Task: estimate the rVV10 result for C12H16Cl2AuN4O2 [P-1] (at 4 GPa).
Answer: cell volume per atom 9 Å^3/atom